Calculated properties

Calculations on Y2Rh3Si [R-3m] with DFT-r2SCAN yield an interband ε2 (0.5 eV) of 41, an interband ε2 (0.75 eV) of 42, an interband ε2 (1 eV) of 30, an interband ε2 (1.25 eV) of 33, an interband ε2 (1.5 eV) of 31 and an interband ε2 (2 eV) of 23.
Calculations on KMoF4 [P-1] with r2SCAN+U shifted to the HSE06 gap yield a refractive index at 589 nm (at 31° from a) of 1.54, a refractive index at 589 nm (at 32° from b) of 1.54 and a refractive index at 589 nm (at 8° from c) of 1.57.
With r2SCAN shifted to the HSE06 gap, we obtain for Na4AgCl5 [Immm] a refractive index at 589 nm (along a) of 1.68, a refractive index at 589 nm (along b) of 1.70 and a refractive index at 589 nm (along c) of 1.68.
With DFT-r2SCAN, we obtain for YCuAl [P-62m] a mean Bader charge (Y) of 1.58 e, a mean Bader charge (Cu) of -1.82 e and a mean Bader charge (Al) of 0.24 e.
With DFT-r2SCAN, we obtain for U₂CeNa₃N₆ [C2/m, No. 12] an energy above hull of 4 meV/atom, a cohesive energy of 5.13 eV/atom, a density of 7.03 g/cm³ and a formation energy with spin-orbit coupling of -1.259 eV/atom.
Calculations on Pt₃Pu₅ [P6₃/mcm, No. 193] with DFT-r2SCAN yield a formation energy of -0.84 eV/atom.
Calculations on Yb4Si2O7S3 [I41/amd] with DFT-HSE06 yield a sizes of the largest moments within atomic spheres (Yb) of 0.99 μB.
With r2SCAN+U+rVV10, we obtain for Rb2CrBr2Cl2 [Cmce] a magnetisation of 0.22 T.
Calculations on Ti₅LaBa₄O₁₅ [C2/m, No. 12] with r2SCAN+U yield a field gradient Vzz (La) of 2.73 ×10²¹ V/m², a field gradient's asymmetry (La) of 0.91, a quadrupole coupling size (La) of 13.6 MHz and a highest NQR line (La) of 2.66 MHz.
Calculations on half-Heusler PdMnSb with DFT-r2SCAN yield a magnetisation of 0.82 T and a spin polarisation at Fermi level of 37 %. Experiment gives it a saturation moment per atom of 1.32 μB (C1b).
With DFT-r2SCAN, we obtain for Ga₇MgBa₂ [P4̄m2, No. 115] a volume of 23.0 Å³/atom.
With DFT-r2SCAN, we obtain for Pd₄CoFe [C2/m, No. 12] a nearest neighbours (Co–Pd) of 2.66 Å and a nearest neighbours (Fe–Pd) of 2.66 Å.
Calculations on C₁₂H₂₄Br₂FeN₂₄O₆ [P1̄, No. 2] with r2SCAN+rVV10 yield a shear modulus of 10.9 GPa, a Young's modulus of 28.6 GPa, a Poisson ratio of 0.31, a density of 2.00 g/cm³, a hydrostatic bulk modulus of 19.1 GPa and a universal anisotropy index of 6.5.
Calculations on Sn₂In₃Mg₂ [P1̄, No. 2] with DFT-r2SCAN (remark: metallic, and in good metals electrons carry most of the heat) yield a bulk over shear modulus of 5.69, a longitudinal sound speed of 3.07 km/s, a transverse sound speed of 1.16 km/s, a mean sound speed of 1.31 km/s, a Debye temperature of 134 K and a minimum lattice thermal conductivity of 0.35 W/(m K).
With DFT-r2SCAN, we obtain for Ru₂SiB₂ [I4/mmm, No. 139] an absorption of a small sphere in water (400 to 700 nm) of 7.7 μm²/μm³ and an absorption of a small sphere in water (700 to 1350 nm) of 3.7 μm²/μm³.
With r2SCAN+rVV10, we obtain for CuY₆Br₁₀ [P1̄, No. 2] a field gradient Vzz (Cu) of -0.80 ×10²¹ V/m², a field gradient's asymmetry (Cu) of 0.71, a quadrupole coupling size (Cu) of 4.25 MHz and a highest NQR line (Cu) of 2.30 MHz.
With DFT-HSE06, we obtain for Ir₄RuFe₃ [Pmma, No. 51] a computed band gap of 0.00 eV.
Calculations on Zn₃Ba₃Si₂ [Cmcm, No. 63] with DFT-r2SCAN yield a unscreened plasma energy of free electrons of 1.85 eV, a least unscreened plasma energy over polarisations of 1.37 eV, a lowest plasmon of 10.18 eV, a sunlight absorbed by an opaque piece of 54 %, a daylight through a 10 nm film of 37 % and a width of hyperbolic range of 0.00 eV.
Calculations on Zn₄NaAsP₂ [R3̄m, No. 166] with DFT-r2SCAN yield a volume of 19.1 Å³/atom.
With r2SCAN+rVV10, we obtain for Bi₄Pt₃La₃ [I4̄3d, No. 220] a permittivity at 633 nm (ε1) of 14 and a permittivity at 633 nm (ε2) of 22.
With DFT-r2SCAN, we obtain for IrNi₁₄Fe [Amm2, No. 38] a mean Bader charge (Fe) of 0.59 e, a mean Bader charge (Ni) of 0.01 e and a mean Bader charge (Ir) of -0.69 e.
Calculations on La2Rh [Pnma] with DFT-r2SCAN yield an electrons per atom (filled shells, La 5d) of 2.2, a band centre from the Fermi level (filled shells, La 5d) of -1.79 eV, an electrons per atom (filled shells, La 4f) of 0.2, a band centre from the Fermi level (filled shells, La 4f) of -2.04 eV, an electrons per atom (filled shells, Rh 4d) of 8.2 and a band centre from the Fermi level (filled shells, Rh 4d) of -2.70 eV.
Calculations on CoLa₂BaO₅ [Immm, No. 71] with r2SCAN+U yield an elastic constant (C11) of 226 GPa, an elastic constant (C12) of 61.8 GPa, an elastic constant (C13) of 93.2 GPa, an elastic constant (C22) of 215 GPa, an elastic constant (C23) of 64.9 GPa and an elastic constant (C33) of 205 GPa.
Calculations on PtNiF₆ [Fm3̄m, No. 225] with r2SCAN+U shifted to the HSE06 gap yield a refractive index at long wavelengths of 1.62, an electronic permittivity of 2.62, a refractive index at 589 nm of 1.65, a Abbe number of 31, an onset of direct absorption at 1 per μm of 4.02 eV and a computed onset above band gap of 0.21 eV.